Relaxed structures from a DFT study of these cases:
- dicobalt hexacarbonyl tert-butylacetylene adsorbed on a full inhibitor layer of (dimethylamino)trimethylsilane (bound by SiMe3(NMe2) + H* → SiC3H9* + C2H7N; 2.8 per nm²) on amorphous SiO2 with 4.1 OH per nm²
- the reaction O-H* + CCTBA → O-Co2(CO)6(C6H10·H)* (CCTBA = dicobalt hexacarbonyl tert-butylacetylene) at a full inhibitor layer of (dimethylamino)trimethylsilane (bound by SiMe3(NMe2) + H* → SiC3H9* + C2H7N; 2.8 per nm²) on amorphous SiO2 with 4.1 OH per nm²
- the reaction CCTBA → Co2(CO)5(C6H10)* + CO (CCTBA = dicobalt hexacarbonyl tert-butylacetylene) at a full inhibitor layer of (dimethylamino)trimethylsilane (bound by SiMe3(NMe2) + H* → SiC3H9* + C2H7N; 2.8 per nm²) on amorphous SiO2 with 4.1 OH per nm²
- dicobalt hexacarbonyl tert-butylacetylene adsorbed on a full inhibitor layer of (dimethylamino)trimethylsilane (bound by SiMe3(NMe2) + H* → SiC3H9* + C2H7N; 2.8 per nm²), less one molecule per cell, on amorphous SiO2 with 4.1 OH per nm²
- the reaction CCTBA → Co2(CO)5(C6H10)* + CO (CCTBA = dicobalt hexacarbonyl tert-butylacetylene) at a full inhibitor layer of (dimethylamino)trimethylsilane (bound by SiMe3(NMe2) + H* → SiC3H9* + C2H7N; 2.8 per nm²), less one molecule per cell, on amorphous SiO2 with 4.1 OH per nm²
- the reaction O-H* + CCTBA → O-Co2(CO)6(C6H10·H)* (CCTBA = dicobalt hexacarbonyl tert-butylacetylene) at a full inhibitor layer of (dimethylamino)trimethylsilane (bound by SiMe3(NMe2) + H* → SiC3H9* + C2H7N; 2.8 per nm²), less one molecule per cell, on amorphous SiO2 with 4.1 OH per nm²

They can include metastable forms and reference structures, such as a clean host or a free molecule. Learned potentials proposed many of the starting structures, and made any amorphous part.

A slab (C24Co2H54O66Si33), relaxed in r2SCAN+rVV10 with the first 34 atoms held:
179
Lattice="12.0481 0 0 -0.1842 12.0409 0 0 0 32.5" pbc="T T F"
H 6.495 8.504 6
H 1.397 2.37 6.221
H 5.891 4.253 6.189
H 11.44 11.547 6.236
O 0.269 11.591 6.618
O 0.771 2.226 6.933
O 8.161 3.645 7.092
H 10.633 4.226 7.212
Si 6.606 3.958 7.436
Si 6.571 8.685 7.449
Si 0.771 0.764 7.654
O 7.192 10.182 7.744
H 2.94 4.14 7.884
Si 9.444 3.98 8.027
O 5.941 2.668 8.148
O 7.549 7.546 8.092
O 5.076 8.57 8.086
O 2.237 0.405 8.21
O 6.488 5.182 8.481
O 9.145 0.083 8.704
O 11.695 0.874 8.784
O 9.067 5.368 8.81
O 3.884 10.753 8.875
O 9.703 2.679 8.951
Si 7.654 6.183 8.968
Si 7.948 10.878 9.001
Si 3.326 0.06 9.347
Si 10.2 1.178 9.301
Si 4.285 9.267 9.312
O 8.806 9.659 9.647
O 2.968 8.441 9.835
O 6.863 11.426 10.101
O 5.329 9.28 10.562
O 2.308 11.819 10.685
Si 3.006 4.299 9.328
O 3.016 5.895 9.456
O 4.47 1.163 9.662
Si 5.354 2.519 9.656
O 4.371 3.744 9.989
O 1.794 3.596 10.145
O 7.296 6.455 10.515
Si 2.848 7.018 10.573
O 6.544 2.645 10.753
O 10.332 1.101 10.91
Si 9.207 9.495 11.218
O 1.403 6.765 11.273
O 10.677 10.041 11.535
O 11.745 3.256 11.57
O 4.137 7.03 11.576
Si 1.313 3.308 11.669
O 9.015 7.974 11.701
Si 7.107 11.489 11.717
O 9.043 3.189 11.755
Si 10.448 2.368 11.93
Si 7.685 7.082 11.939
Si 4.979 8.393 11.909
Si 7.596 2.475 11.966
Si 1.996 0.286 12.132
O 7.894 0.891 12.073
O 8.188 10.376 12.097
O 1.989 1.92 12.208
O 0.303 11.851 12.382
O 6.418 7.96 12.522
O 1.735 4.564 12.636
Si 1.181 6.099 12.747
O 5.893 11.245 12.764
O 4.012 9.252 12.865
Si 11.378 10.661 12.856
O 8.011 5.965 13.042
O 2.732 11.597 13.253
O 10.675 1.878 13.443
O 7.043 2.898 13.431
O 11.736 6.059 13.381
O 0.205 9.418 13.423
O 1.936 7.197 13.688
Si 3.364 10.267 13.944
O 10.323 11.344 13.909
Si 1.142 8.47 14.358
Si 5.908 11.358 14.406
Si 10.17 0.795 14.533
Si 8.344 6.183 14.625
H 4.145 3.33 14.687
H 6.677 7.654 14.74
O 6.038 0.881 14.792
O 8.616 1.178 14.827
Si 7.213 1.984 14.776
H 4.957 4.9 14.756
O 9.735 7.013 14.756
H 1.729 1.547 14.85
Si 11.26 6.508 14.893
O 2.321 9.442 14.862
O 4.518 10.743 14.949
O 7.121 10.584 15.112
O 7.125 7.015 15.306
C 4.441 4.144 15.354
O 8.63 4.82 15.403
O 0.124 7.778 15.406
H 1.014 2.952 15.635
H 7.938 4.208 15.713
H 3.526 4.598 15.744
H 0.474 10.723 15.692
C 1.472 1.977 15.822
O 10.902 0.953 15.948
O 11.456 5.306 15.933
O 6.945 2.934 16.063
H 9.334 8.754 16.241
H 2.409 2.135 16.359
H 9.938 10.401 16.371
Si 0.309 0.853 16.742
Si 5.525 3.552 16.743
Si 7.516 10.362 16.73
C 0.654 11.123 16.688
C 9.231 9.686 16.795
H 1.715 10.987 16.909
H 4.464 1.338 17.196
H 6.309 8.217 17.161
H 10.102 2.954 17.334
H 6.606 5.717 17.319
H 5.228 9.616 17.251
H 8.428 0.633 17.368
H 0.079 10.519 17.391
C 6.229 9.252 17.493
H 6.681 0.436 17.563
Si 11.272 5.151 17.581
C 7.459 11.976 17.665
C 4.713 2.231 17.774
H 1.385 3.916 17.783
H 9.019 4.248 17.835
O 2.744 8.114 17.767
H 9.526 9.506 17.832
C 6.038 4.952 17.851
C 10.017 3.834 17.973
H 1.576 5.649 18.043
H 9.646 6.978 17.962
H 11.297 7.602 18.022
H 3.79 2.625 18.211
C 0.93 4.792 18.247
H 5.138 5.434 18.246
C 10.663 6.757 18.298
C 0.106 1.286 18.54
H 5.364 1.937 18.601
H 6.345 9.273 18.579
H 6.628 4.601 18.7
H 7.596 11.754 18.729
H 12 2.339 18.756
C 3.108 7.854 18.818
H 11.32 0.721 18.964
H 10.106 3.512 19.014
H 3.948 10.5 19.015
H 1.014 0.967 19.063
H 0.912 4.631 19.327
H 10.636 6.692 19.39
H 2.294 10.901 19.5
H 3.757 0.072 19.629
O -0.09 9.631 19.716
C 3.348 11.05 19.741
O 6.511 7.408 20.428
C 5.369 7.455 20.411
C 0.59 9.036 20.416
Co 3.62 7.456 20.484
C 3.449 5.688 20.655
H 5.75 10.152 20.725
O 3.385 4.553 20.777
C 3.663 10.598 21.166
H 5.458 11.795 21.298
C 3.284 9.163 21.395
C 5.169 10.75 21.428
Co 1.585 8.198 21.635
C 0.882 6.572 21.796
O 0.416 5.532 21.887
H 1.813 11.424 21.969
H 3.391 0.469 22.066
C 2.886 11.47 22.164
C 3.421 8.157 22.274
H 5.427 10.443 22.443
C 0.941 8.906 23.098
H 3.865 7.916 23.227
H 3.064 11.15 23.193
O 0.535 9.354 24.069

A slab (C24Co2H54O66Si33), relaxed in r2SCAN+rVV10 with the first 34 atoms held:
179
Lattice="12.0481 0 0 -0.1842 12.0409 0 0 0 32.5" pbc="T T F"
H 6.495 8.504 6
H 1.397 2.37 6.221
H 5.891 4.253 6.189
H 11.44 11.547 6.236
O 0.269 11.591 6.618
O 0.771 2.226 6.933
O 8.161 3.645 7.092
H 10.633 4.226 7.212
Si 6.606 3.958 7.436
Si 6.571 8.685 7.449
Si 0.771 0.764 7.654
O 7.192 10.182 7.744
H 2.94 4.14 7.884
Si 9.444 3.98 8.027
O 5.941 2.668 8.148
O 7.549 7.546 8.092
O 5.076 8.57 8.086
O 2.237 0.405 8.21
O 6.488 5.182 8.481
O 9.145 0.083 8.704
O 11.695 0.874 8.784
O 9.067 5.368 8.81
O 3.884 10.753 8.875
O 9.703 2.679 8.951
Si 7.654 6.183 8.968
Si 7.948 10.878 9.001
Si 3.326 0.06 9.347
Si 10.2 1.178 9.301
Si 4.285 9.267 9.312
O 8.806 9.659 9.647
O 2.968 8.441 9.835
O 6.863 11.426 10.101
O 5.329 9.28 10.562
O 2.308 11.819 10.685
Si 3.009 4.298 9.329
O 3.022 5.895 9.456
O 4.472 1.162 9.662
Si 5.358 2.517 9.659
O 4.374 3.742 9.989
O 1.795 3.603 10.151
O 7.294 6.457 10.513
Si 2.854 7.018 10.572
O 6.545 2.642 10.765
O 10.336 1.098 10.909
Si 9.208 9.489 11.215
O 1.413 6.77 11.277
O 10.679 10.044 11.51
O 11.748 3.254 11.581
O 4.143 7.031 11.576
Si 1.316 3.314 11.676
O 9.019 7.969 11.701
Si 7.107 11.48 11.718
O 9.049 3.177 11.769
Si 10.455 2.357 11.939
Si 7.686 7.079 11.939
Si 4.98 8.395 11.913
Si 7.601 2.464 11.978
Si 1.998 0.294 12.127
O 7.898 0.88 12.075
O 8.19 10.368 12.097
O 1.994 1.926 12.212
O 0.305 11.857 12.373
O 6.421 7.961 12.523
O 1.737 4.569 12.645
Si 1.19 6.108 12.751
Si 11.39 10.653 12.829
O 5.896 11.232 12.768
O 4.007 9.241 12.88
O 8.006 5.952 13.034
O 2.743 11.597 13.233
O 10.693 1.85 13.446
O 11.739 6.081 13.368
O 0.226 9.407 13.367
O 7.062 2.87 13.453
O 1.946 7.204 13.699
Si 3.358 10.272 13.945
O 10.34 11.307 13.902
Si 1.141 8.485 14.341
Si 5.911 11.329 14.412
Si 10.203 0.757 14.533
Si 8.343 6.163 14.618
O 9.727 7.008 14.738
H 6.674 7.625 14.722
O 6.078 0.848 14.816
O 8.651 1.137 14.835
Si 7.252 1.95 14.793
H 4.166 3.216 14.804
H 4.952 4.801 14.8
Si 11.257 6.53 14.878
O 2.287 9.486 14.873
H 1.965 0.907 14.988
O 4.506 10.75 14.953
O 7.095 10.506 15.113
O 7.116 6.989 15.296
C 4.471 4.054 15.437
O 8.652 4.807 15.398
O 0.105 7.815 15.383
H 1.366 2.463 15.564
H 7.977 4.183 15.72
H 3.562 4.504 15.847
O 10.957 0.894 15.939
C 1.675 1.462 15.882
O 11.494 5.344 15.923
O 7.013 2.895 16.087
H 0.048 10.284 16.099
H 9.808 9.924 16.218
H 2.57 1.565 16.499
H 9.038 8.376 16.524
Si 7.433 10.244 16.737
Si 0.299 0.621 16.806
Si 5.608 3.514 16.804
C 9.076 9.413 16.845
H 5.877 8.319 16.987
C 0.35 10.828 16.992
H 1.39 10.576 17.205
H 8.622 0.404 17.344
H 4.641 1.273 17.317
H 6.595 5.742 17.281
H 10.243 3.017 17.367
H 6.861 0.457 17.529
H 1.571 3.886 17.489
C 6.055 9.259 17.509
H 5.123 9.828 17.526
Si 11.482 5.172 17.576
C 7.559 11.868 17.643
H 1.831 5.599 17.819
H 11.783 10.453 17.814
C 4.862 2.187 17.872
H 9.214 4.348 17.898
C 6.161 4.93 17.867
H 9.439 9.44 17.877
C 10.2 3.895 18.015
C 1.189 4.742 18.048
H 11.625 7.611 18.077
H 9.964 7.019 18.217
H 3.933 2.548 18.323
H 5.306 5.336 18.414
C 11.01 6.771 18.407
C 0.11 1.302 18.525
H 6.314 9.017 18.544
H 0.264 2.374 18.605
H 6.894 4.604 18.609
H 5.546 1.935 18.686
H 7.654 11.636 18.707
H 11.167 1.074 18.924
H 10.302 3.566 19.051
H 1.294 4.526 19.114
H 0.843 0.811 19.173
H 8.468 1.682 19.462
H 11.128 6.667 19.49
H 10.023 11.23 19.996
O 5.006 11.654 20.368
C 8.368 1.577 20.531
H 7.708 10.367 20.578
C 5.843 0.38 20.91
O 8.422 5.305 20.994
O 5.304 3.967 21.077
C 10.285 11.241 21.057
H 11.03 12.021 21.219
C 5.906 3.03 21.334
H 10.739 10.28 21.308
C 8.648 4.268 21.416
C 8.619 0.755 21.561
O 11.89 2.675 21.63
C 8.025 10.349 21.623
Co 6.837 1.562 21.736
C 10.756 2.638 21.778
H 8.489 9.379 21.817
C 9.037 11.465 21.922
Co 9.024 2.629 22.022
H 7.14 10.438 22.255
C 6.44 1.165 23.43
C 9.416 11.414 23.402
H 10.373 0.108 23.633
H 9.801 10.423 23.653
C 8.988 2.688 23.802
H 8.553 11.613 24.039
O 6.179 0.893 24.508
O 8.953 2.725 24.943

A slab (C24Co2H54O66Si33), relaxed in r2SCAN+rVV10 with the first 34 atoms held:
179
Lattice="12.0481 0 0 -0.1842 12.0409 0 0 0 32.5" pbc="T T F"
H 6.495 8.504 6
H 1.397 2.37 6.221
H 5.891 4.253 6.189
H 11.44 11.547 6.236
O 0.269 11.591 6.618
O 0.771 2.226 6.933
O 8.161 3.645 7.092
H 10.633 4.226 7.212
Si 6.606 3.958 7.436
Si 6.571 8.685 7.449
Si 0.771 0.764 7.654
O 7.192 10.182 7.744
H 2.94 4.14 7.884
Si 9.444 3.98 8.027
O 5.941 2.668 8.148
O 7.549 7.546 8.092
O 5.076 8.57 8.086
O 2.237 0.405 8.21
O 6.488 5.182 8.481
O 9.145 0.083 8.704
O 11.695 0.874 8.784
O 9.067 5.368 8.81
O 3.884 10.753 8.875
O 9.703 2.679 8.951
Si 7.654 6.183 8.968
Si 7.948 10.878 9.001
Si 3.326 0.06 9.347
Si 10.2 1.178 9.301
Si 4.285 9.267 9.312
O 8.806 9.659 9.647
O 2.968 8.441 9.835
O 6.863 11.426 10.101
O 5.329 9.28 10.562
O 2.308 11.819 10.685
Si 3.007 4.298 9.329
O 3.019 5.894 9.454
O 4.472 1.162 9.662
Si 5.357 2.518 9.658
O 4.372 3.742 9.989
O 1.794 3.601 10.151
O 7.297 6.456 10.515
Si 2.853 7.018 10.571
O 6.545 2.644 10.76
O 10.334 1.098 10.909
Si 9.21 9.49 11.215
O 1.411 6.771 11.275
O 10.681 10.042 11.516
O 11.746 3.252 11.58
O 4.144 7.028 11.573
Si 1.314 3.312 11.676
O 9.018 7.971 11.703
Si 7.109 11.482 11.717
O 9.047 3.179 11.767
Si 10.453 2.357 11.939
Si 7.686 7.079 11.941
Si 4.98 8.393 11.911
Si 7.599 2.469 11.974
Si 1.997 0.292 12.129
O 7.893 0.884 12.077
O 8.194 10.372 12.096
O 1.991 1.924 12.214
O 0.306 11.852 12.381
O 6.42 7.961 12.523
O 1.733 4.57 12.643
Si 1.185 6.109 12.749
Si 11.385 10.653 12.839
O 5.897 11.227 12.763
O 4.005 9.238 12.875
O 8.006 5.957 13.042
O 2.746 11.596 13.234
O 10.686 1.853 13.447
O 7.053 2.884 13.444
O 11.732 6.082 13.361
O 0.212 9.405 13.39
O 1.942 7.202 13.698
Si 3.358 10.268 13.942
O 10.329 11.314 13.903
Si 1.138 8.478 14.352
Si 5.911 11.337 14.405
Si 10.187 0.764 14.535
Si 8.335 6.167 14.628
H 6.668 7.633 14.72
O 6.06 0.858 14.797
O 8.635 1.156 14.832
Si 7.233 1.963 14.783
H 4.109 3.064 14.772
H 4.821 4.683 14.752
O 9.727 6.996 14.757
Si 11.258 6.514 14.879
O 2.291 9.48 14.87
O 4.513 10.743 14.945
H 1.929 0.852 15.025
O 7.111 10.544 15.116
O 7.107 6.999 15.299
C 4.37 3.923 15.396
O 8.621 4.808 15.413
O 0.109 7.793 15.392
H 1.374 2.417 15.614
H 7.933 4.198 15.732
H 3.439 4.335 15.795
O 10.931 0.899 15.945
C 1.654 1.407 15.925
O 11.501 5.309 15.904
H 0.005 10.301 15.96
O 6.964 2.902 16.077
H 9.755 9.706 16.182
H 2.552 1.476 16.541
H 8.855 8.287 16.694
Si 7.426 10.289 16.747
Si 0.256 0.566 16.817
Si 5.526 3.457 16.775
C 9.007 9.345 16.89
C 0.284 10.767 16.903
H 5.89 8.357 17.068
H 1.314 10.482 17.127
H 6.443 5.726 17.225
H 4.653 1.192 17.337
H 5.045 9.895 17.299
H 8.693 0.409 17.37
H 10.164 3.018 17.394
H 6.938 0.532 17.511
H 1.487 3.667 17.511
C 5.982 9.366 17.477
Si 11.498 5.119 17.555
H 11.687 10.34 17.671
C 7.605 11.908 17.654
C 5.982 4.929 17.811
H 1.88 5.368 17.774
C 4.831 2.125 17.875
H 9.192 4.401 17.891
O 2.612 8.088 17.883
H 9.415 9.455 17.899
C 10.16 3.913 18.019
C 1.171 4.574 18.028
H 11.856 7.522 18.085
H 10.143 7.106 18.161
H 3.879 2.464 18.296
H 5.071 5.338 18.258
C 11.149 6.747 18.388
C 0.051 1.163 18.568
H 6.657 4.656 18.625
H 6.127 9.279 18.556
H 5.504 1.918 18.71
H 0.057 2.243 18.686
H 7.67 11.689 18.726
C 3.02 7.81 18.913
H 11.168 0.777 18.992
H 10.249 3.605 19.064
H 1.243 4.391 19.103
H 0.874 0.755 19.164
H 3.819 10.478 19.178
H 11.214 6.625 19.473
H 2.197 10.875 19.763
H 3.678 0.031 19.866
C 3.264 11.008 19.953
O 11.891 9.628 20.108
O 6.501 7.403 20.326
C 5.359 7.427 20.374
Co 3.617 7.383 20.541
C 3.497 5.609 20.693
C 0.568 8.979 20.707
O 3.468 4.473 20.814
H 5.72 10.108 20.784
C 3.65 10.502 21.342
H 5.435 11.718 21.445
C 3.299 9.055 21.531
C 5.165 10.664 21.54
O 0.477 5.372 21.846
C 0.937 6.42 21.849
Co 1.628 8.058 21.807
H 3.388 0.33 22.333
H 1.83 11.258 22.272
C 3.492 8.018 22.363
C 2.911 11.322 22.411
H 5.474 10.314 22.526
H 3.983 7.748 23.285
C 1.059 8.638 23.354
H 3.152 10.969 23.416
O 0.706 9.01 24.376

A slab (C12H44O60Si33), relaxed in r2SCAN+rVV10 with the first 34 atoms held:
149
Lattice="12.0481 0 0 -0.1842 12.0409 0 0 0 27.5" pbc="T T F"
H 6.495 8.504 6
H 1.397 2.37 6.221
H 5.891 4.253 6.189
H 11.44 11.547 6.235
O 0.269 11.591 6.618
O 0.771 2.226 6.933
O 8.161 3.645 7.092
H 10.633 4.226 7.212
Si 6.606 3.958 7.436
Si 6.571 8.685 7.449
Si 0.771 0.764 7.654
O 7.192 10.182 7.743
H 2.94 4.14 7.884
Si 9.444 3.98 8.027
O 5.941 2.668 8.148
O 7.549 7.546 8.092
O 5.076 8.57 8.086
O 2.237 0.405 8.21
O 6.488 5.182 8.481
O 9.145 0.083 8.704
O 11.695 0.874 8.784
O 9.067 5.368 8.81
O 3.884 10.753 8.875
O 9.703 2.679 8.951
Si 7.654 6.183 8.968
Si 7.948 10.878 9
Si 3.326 0.06 9.347
Si 10.2 1.178 9.301
Si 4.285 9.267 9.312
O 8.806 9.659 9.647
O 2.968 8.441 9.835
O 6.863 11.426 10.101
O 5.329 9.28 10.562
O 2.308 11.819 10.685
Si 3.01 4.299 9.327
O 3.031 5.895 9.453
O 4.472 1.16 9.663
Si 5.358 2.516 9.659
O 4.372 3.74 9.992
O 1.793 3.608 10.146
O 7.296 6.455 10.515
Si 2.856 7.018 10.569
O 6.543 2.64 10.765
O 10.333 1.097 10.91
Si 9.206 9.49 11.216
O 1.411 6.766 11.265
O 10.675 10.048 11.518
O 11.747 3.252 11.577
O 4.141 7.031 11.578
Si 1.314 3.314 11.67
O 9.018 7.969 11.703
Si 7.105 11.48 11.719
O 9.047 3.178 11.763
Si 10.453 2.358 11.937
Si 7.685 7.079 11.941
Si 4.98 8.395 11.913
Si 7.601 2.465 11.976
Si 1.995 0.293 12.126
O 7.894 0.88 12.081
O 8.187 10.367 12.099
O 1.994 1.927 12.204
O 0.3 11.863 12.373
O 6.421 7.962 12.523
O 1.732 4.569 12.64
Si 1.184 6.108 12.739
Si 11.384 10.661 12.836
O 5.894 11.228 12.77
O 4.011 9.241 12.884
O 8.002 5.957 13.042
O 2.734 11.593 13.231
O 10.684 1.859 13.448
O 7.068 2.882 13.45
O 11.73 6.084 13.351
O 0.218 9.415 13.379
O 1.939 7.204 13.686
Si 3.352 10.273 13.943
O 10.337 11.321 13.909
Si 1.136 8.482 14.338
Si 5.901 11.341 14.413
Si 10.199 0.771 14.543
Si 8.337 6.17 14.627
H 1.428 1.373 14.669
H 4.177 3.337 14.693
H 5.038 4.881 14.741
O 9.725 7.009 14.744
O 6.067 0.863 14.798
Si 7.244 1.962 14.791
H 6.684 7.652 14.751
O 8.648 1.154 14.854
Si 11.254 6.521 14.865
O 2.289 9.475 14.87
O 4.494 10.764 14.953
O 7.079 10.532 15.137
C 4.498 4.151 15.349
O 7.116 6.997 15.311
O 8.637 4.814 15.411
O 0.107 7.798 15.38
C 1.695 1.386 15.727
H 7.955 4.193 15.726
H 3.597 4.641 15.73
H 2.66 0.889 15.832
O 10.967 0.909 15.944
O 11.483 5.32 15.896
H 1.827 2.437 15.996
O 6.977 2.907 16.08
H -0.002 10.243 16.055
H 9.805 10.201 16.35
H 9.142 8.576 16.374
Si 0.346 0.59 16.738
Si 5.552 3.531 16.749
Si 7.408 10.296 16.77
C 9.092 9.55 16.855
C 0.349 10.792 16.927
H 4.508 1.309 17.119
H 6.046 8.235 17.072
H 1.389 10.515 17.107
H 10.312 2.939 17.349
H 8.431 0.529 17.378
H 6.63 5.682 17.357
H 5.092 9.692 17.395
H 1.577 4.009 17.535
C 6.075 9.231 17.515
H 6.676 0.433 17.568
Si 11.421 5.165 17.551
C 4.686 2.202 17.72
C 7.424 11.921 17.684
H 11.802 10.447 17.775
H 9.203 4.207 17.859
C 6.095 4.893 17.887
H 1.737 5.729 17.884
H 9.415 9.442 17.893
C 10.214 3.819 17.987
H 11.433 7.612 18.014
H 3.714 2.575 18.057
C 1.133 4.84 18.085
H 9.793 6.955 18.064
C 10.835 6.754 18.325
H 5.223 5.349 18.364
C 0.285 1.265 18.469
H 0.347 2.348 18.535
H 5.256 1.915 18.606
H 6.259 9.114 18.587
H 6.74 4.503 18.679
H 7.545 11.711 18.751
H 1.132 0.846 19.022
H 11.42 0.943 18.976
H 10.327 3.504 19.027
H 1.209 4.618 19.152
H 10.89 6.678 19.415

A slab (C21Co2H46O66Si32), relaxed in r2SCAN+rVV10 with the first 34 atoms held:
167
Lattice="12.0481 0 0 -0.1842 12.0409 0 0 0 32.5" pbc="T T F"
H 6.495 8.504 6
H 1.397 2.37 6.221
H 5.891 4.253 6.189
H 11.44 11.547 6.236
O 0.269 11.591 6.618
O 0.771 2.226 6.933
O 8.161 3.645 7.092
H 10.633 4.226 7.212
Si 6.606 3.958 7.436
Si 6.571 8.685 7.449
Si 0.771 0.764 7.654
O 7.192 10.182 7.744
H 2.94 4.14 7.884
Si 9.444 3.98 8.027
O 5.941 2.668 8.148
O 7.549 7.546 8.092
O 5.076 8.57 8.086
O 2.237 0.405 8.21
O 6.488 5.182 8.481
O 9.145 0.083 8.704
O 11.695 0.874 8.784
O 9.067 5.368 8.81
O 3.884 10.753 8.875
O 9.703 2.679 8.951
Si 7.654 6.183 8.968
Si 7.948 10.878 9.001
Si 3.326 0.06 9.347
Si 10.2 1.178 9.301
Si 4.285 9.267 9.312
O 8.806 9.659 9.647
O 2.968 8.441 9.835
O 6.863 11.426 10.101
O 5.329 9.28 10.562
O 2.308 11.819 10.685
Si 3.013 4.302 9.327
O 3.042 5.898 9.451
O 4.472 1.161 9.661
Si 5.356 2.515 9.657
O 4.373 3.739 9.991
O 1.795 3.618 10.15
O 7.29 6.455 10.516
Si 2.863 7.019 10.568
O 6.54 2.64 10.762
O 10.334 1.097 10.907
Si 9.214 9.477 11.21
O 1.416 6.776 11.259
O 10.696 10.012 11.492
O 11.734 3.273 11.55
O 4.141 7.037 11.583
Si 1.301 3.324 11.667
O 9.008 7.96 11.705
Si 7.115 11.473 11.721
O 9.038 3.184 11.752
Si 10.448 2.371 11.916
Si 7.669 7.08 11.944
Si 4.972 8.406 11.919
Si 7.597 2.461 11.971
Si 1.996 0.296 12.13
O 7.896 0.878 12.069
O 8.208 10.369 12.091
O 1.972 1.931 12.201
O 0.31 11.838 12.365
O 6.411 7.968 12.53
O 1.705 4.581 12.644
Si 1.179 6.128 12.732
Si 11.385 10.64 12.814
O 5.923 11.206 12.79
O 3.986 9.257 12.872
O 7.974 5.953 13.049
O 11.715 6.151 13.316
O 2.739 11.623 13.258
O 10.696 1.87 13.42
O 7.065 2.866 13.448
O 0.201 9.397 13.391
O 1.943 7.211 13.691
O 10.308 11.305 13.844
Si 3.356 10.286 13.954
Si 1.138 8.484 14.347
Si 5.936 11.311 14.436
Si 10.216 0.753 14.488
Si 8.343 6.148 14.624
O 9.696 7.043 14.714
O 6.094 0.837 14.818
O 8.668 1.133 14.815
Si 7.266 1.94 14.783
H 4.266 3.534 14.765
Si 11.228 6.556 14.838
H 1.808 1.936 14.894
H 5.178 5.041 14.939
H 6.637 7.549 14.878
O 2.275 9.496 14.879
O 4.522 10.73 14.957
O 7.123 10.51 15.158
H 0.782 3.312 15.344
O 8.74 4.773 15.365
O 7.108 6.878 15.383
O 0.118 7.781 15.396
C 4.615 4.28 15.484
C 1.349 2.464 15.734
H 8.073 4.15 15.723
O 11.03 0.857 15.849
H 3.729 4.764 15.906
O 11.399 5.318 15.861
H 10.578 4.809 15.96
O 7.051 2.899 16.07
H 9.9 9.937 16.167
H 2.16 2.868 16.344
H 1.435 11.333 16.331
H 9.158 8.411 16.657
Si 0.284 1.333 16.754
Si 5.656 3.508 16.818
Si 7.53 10.292 16.78
C 9.196 9.479 16.867
H 4.469 1.33 16.972
H 2.345 7.231 17.028
H 6.058 8.307 17.118
C 1.042 11.842 17.214
H 8.684 0.48 17.346
H 6.926 0.491 17.537
H 6.748 5.604 17.569
C 6.19 9.283 17.587
H 5.235 9.813 17.556
C 4.742 2.127 17.667
H 0.955 5.253 17.746
H 11.807 8.587 17.698
C 7.641 11.928 17.663
H 3.816 6.572 17.767
H 0.411 11.131 17.753
H 2.079 0.044 17.854
H 9.589 9.617 17.878
H 11.193 3.139 18.004
C 2.927 7.181 17.95
H 3.819 2.521 18.102
C 6.289 4.739 18.053
H 3.264 8.188 18.202
C 11.652 2.182 18.259
H 2.449 4.551 18.391
O 9.764 5.337 18.371
H 5.322 1.692 18.484
C 1.589 5.182 18.632
H 6.441 9.114 18.639
H 10.894 1.56 18.742
H 7.032 4.277 18.708
H 5.475 5.105 18.684
C 0.04 8.247 18.682
H 7.752 11.726 18.733
H 0.39 2.374 18.992
C 10.346 6.079 19.02
C 2.089 6.562 19.08
C 0.904 7.451 19.32
H 1.023 4.698 19.429
O 3.107 10.462 19.69
C 2.118 9.93 19.911
Co 11.133 7.244 20.057
H 3.747 5.705 20.171
O 10.796 11.373 20.242
C 2.933 6.412 20.345
Co 0.622 9.123 20.322
C 11.529 10.497 20.307
C 9.675 8.188 20.435
H 3.37 7.366 20.644
O 8.737 8.805 20.652
H 2.333 6.034 21.176
C 11.514 6.222 21.47
C 1.004 8.735 22.012
O 11.768 5.53 22.343
O 1.246 8.468 23.097
